Computed values

TaVO4 (space group P-421m) | MACE-MPA-0 (machine-learned potential) | average volume per atom 11.5 A^3/atom
AlIn4GaSe6, 2D form | HSE06@PBE | computed smallest valence-to-conduction band gap at the same k-point 2.290 eV